Computed values

* NaNO2 (Imm2), applied [010]–[100] shear of +1.5%: DFT (r2SCAN) (remark: doubtful) shortest Na–neighbor distance in the first coordination shell 2.421 angstrom